Simulation summary

According to r2SCAN ΔSCF on r2SCAN+rVV10 geometries, a surface Zn atom (bonded to 4 O; 1.2 Å below the adsorbate-free surface's top heavy atom; one of 3 alike) beside the adsorbed product of the step O-H* + InMe2(dmp) → O-InMe(dmp)* + CH4 (dmp = 3-dimethylaminopropyl) on hydroxyl-terminated wurtzite ZnO(0001) with bridging OH at a surface density of 5.6 nm⁻² (θ = 0.92 nm⁻²) (remark: its lab check passed, but had no case like this; the slab has an unscreened polarization field; the slab's own field lowers the top's lines by roughly 0.2 eV against the substrate's; its calibration, in a metal, may not carry over; the product may have lower forms) has a Zn 2p3/2 binding energy (referenced to the vacuum level of the adsorbate-free surface, calibrated to one measured line) of 1024.66 eV. According to PBEsol ΔSCF on r2SCAN+rVV10 geometries, a Zn atom (in HOZn; bonded to O, and to 2 O of the surface) of the adsorbed product of the step O-ZnEt* + H2O → O-Zn(OH)* + C2H6 (earlier: ZnEt2 binds at O-H and loses Et as C2H6) on hydroxylated cubic bixbyite In<sub>2</sub>O<sub>3</sub>(111) (3.4 bridging OH/nm²) (θ = 0.56 nm⁻²) (remark: its lab check passed, but had no case like this; its calibration, in a metal, may not carry over; the product may have lower forms) has a Zn 2p3/2 binding energy (referenced to the vacuum level of the adsorbate-free surface, calibrated to one measured line) of 1026.65 eV. At the r2SCAN ΔSCF on r2SCAN+rVV10 geometries level, a surface Zn atom (bonded to 3 S, and to O of the adsorbate; 0.3 Å below the adsorbate-free surface's top heavy atom; one of 2 alike) beside intact adsorbed MoO2Cl2 on bare zinc-blende ZnS(110) (coverage 0.82 per nm²) (remark: its lab check passed, but had no case like this; its calibration, in a metal, may not carry over) shows a Zn 2p3/2 binding energy (referenced to the vacuum level of the adsorbate-free surface, calibrated to one measured line) of 1027.19 eV. According to HSE06 ΔSCF on r2SCAN+rVV10 geometries, a surface Zn atom (bonded to 4 O; 2.6 Å below the adsorbate-free surface's top heavy atom) beside intact adsorbed HF on amorphous InGaZnO4 with 6.9 OH per nm² (coverage 0.86 per nm²) (remark: its lab check passed, but had no case like this; one small patch, and a learned potential made the glass; the surface is metastable, as it has a lower form; its calibration, in a metal, may not carry over; at best metastable, as a reacted form is lower; a bond of the surface opens) has a Zn 2p3/2 binding energy (referenced to the vacuum level of the adsorbate-free surface, calibrated to one measured line) of 1026.16 eV. According to HSE06 ΔSCF on r2SCAN+rVV10 geometries, a Zn atom (bonded to 3 O of the surface) of the adsorbed product of the step O-H* + O-ZnEt* → (O)2Zn* + C2H6 (earlier: ZnEt2 binds at O-H and loses Et as C2H6) on hydroxyl-covered (0001) face of alpha-Al<sub>2</sub>O<sub>3</sub> bearing 15.3 bridged OH groups per square nanometre (θ = 0.73 nm⁻²) (remark: its lab check passed, but had no case like this; its calibration, in a metal, may not carry over; the product may have lower forms) has a Zn 2p3/2 binding energy (referenced to the vacuum level of the adsorbate-free surface, calibrated to one measured line) of 1025.85 eV.